DFT results

corundum-type alumina(0001)/bismuth(0001) interface by r²SCAN+rVV10 (remark: this method failed a lab check: a work of adhesion's change between two substrates) -> ideal work of separation (W_sep) 0.440 J m-2, work of adhesion (capped at twice the metal surface energy) 0.443 J m-2
hexagonal nickel nitride (112̄1)/tetragonal titanium trialuminide (101) by r²SCAN+rVV10 -> separation work 4.16 J m-2, minimum distance across the interface d_min 1.95 Å, work function of Ni₃N minus that of TiAl₃ 0.678 eV
cubic barium sulfide (100)/tetragonal tin dioxide (100) by r²SCAN+rVV10 -> separation work 0.564 J m-2, minimum distance across the interface d_min 2.80 Å, interface dipole Δ -1.98 eV
P63/mmc Pt2B(10-10) on P6/mmm AlB2(0001) by r²SCAN+rVV10 -> separation work 3.74 J m-2, minimum distance across the interface d_min 2.10 Å, work function of Pt₂B minus that of AlB₂ 1.09 eV